Simulation summary

amorphous InGaZnO4, O atom (neighbours Ga at 1.86 Å (which has 4 O), In at 2.22 Å (4 O), In at 2.25 Å (6 O); 2.78 Å from the defect) at an O vacancy (charge +1; the missing O was bonded to 2 In and 2 Zn; nearest metals In at 2.1 Å, Zn at 2.4 Å, In at 2.4 Å, Zn at 2.8 Å and Zn at 3.8 Å)
functional: LAK on r2SCAN geometries
remark: not checked against measurements; a learned potential made the glass; it may ionize in a larger cell; this form is never the stable one in HSE06
¹⁷O isotropic hyperfine coupling constant: -126 MHz
principal ¹⁷O hyperfine coupling constant of smallest magnitude: -118 MHz
principal ¹⁷O HFCC (middle in magnitude): -119 MHz
¹⁷O hyperfine principal value (largest in magnitude): -141 MHz

a-In–Ga–Zn–O with cation ratio In:Ga:Zn = 1:3:2, O atom (neighbours Zn at 1.90 Å (which has 4 O), Zn at 1.90 Å (5 O), Zn at 1.98 Å (4 O), Ga at 2.26 Å (5 O); 3.98 Å from the defect) with the most spin in its sphere at interstitial H (charge 0; as H on metal; nearest metals Zn at 1.6 Å, In at 2.2 Å, Ga at 2.5 Å, Ga at 3.1 Å and Ga at 3.2 Å)
functional: LAK on r2SCAN geometries
remark: a learned potential made the glass; the structure isn't a minimum in HSE06; this form is never the stable one in HSE06
¹⁷O isotropic hyperfine coupling constant: -28.7 MHz
principal ¹⁷O hyperfine coupling constant of smallest magnitude: 0.9 MHz
principal ¹⁷O HFCC (middle in magnitude): 1.3 MHz
¹⁷O hyperfine principal value (largest in magnitude): -88.2 MHz

a-In–Ga–Zn–O with cation ratio In:Ga:Zn = 1:1:2, O atom (neighbours Ga at 1.84 Å (which has 3 O), Ga at 1.92 Å (5 O), In at 2.21 Å (6 O); 2.84 Å from the defect) at an O vacancy (charge +1; the missing O was bonded to 1 Ga and 2 Zn; nearest metals Ga at 1.8 Å, Zn at 2.0 Å, Zn at 2.4 Å, Zn at 3.5 Å and Zn at 3.7 Å)
functional: HSE06 on r2SCAN geometries
remark: not checked against measurements; a learned potential made the glass; this form is never the stable one in HSE06
¹⁷O isotropic hyperfine coupling constant: -66.3 MHz
principal ¹⁷O hyperfine coupling constant of smallest magnitude: -53.6 MHz
principal ¹⁷O HFCC (middle in magnitude): -54.1 MHz
¹⁷O hyperfine principal value (largest in magnitude): -91.3 MHz

non-crystalline Ga-Zn oxide of metal composition Ga:Zn = 5:1, O atom (neighbours Ga at 1.86 Å (which has 4 O), Ga at 1.89 Å (3 O), Ga at 1.90 Å (4 O); 2.96 Å from the defect) at an O vacancy (charge +1; the missing O was bonded to 2 Ga and 2 Zn; nearest metals Ga at 1.8 Å, Zn at 2.0 Å, Zn at 2.2 Å, Ga at 2.3 Å and Ga at 3.2 Å)
functional: LAK on r2SCAN geometries
remark: not checked against measurements; a learned potential made the glass; this form is never the stable one in HSE06
¹⁷O isotropic hyperfine coupling constant: -70.0 MHz
principal ¹⁷O hyperfine coupling constant of smallest magnitude: -61.1 MHz
principal ¹⁷O HFCC (middle in magnitude): -61.3 MHz
¹⁷O hyperfine principal value (largest in magnitude): -87.7 MHz